crystal, space group, system, method, result
distrontium iridium tetroxide, P4/mmm, (100) in-plane biaxial strain of -2%, MACE-MPA-0 (machine-learned potential), elastic strain energy 7.457 meV per atom; mean in-plane stress σ_∥ (positive = tensile) -3.655 GPa
Ti10ON, P-1, +1% uniaxial strain along [001], PET-OMat-S (machine-learned potential), elastic strain energy 0.825 meV per atom; longitudinal stress in uniaxial tension (+) or compression (−) 1.767 GPa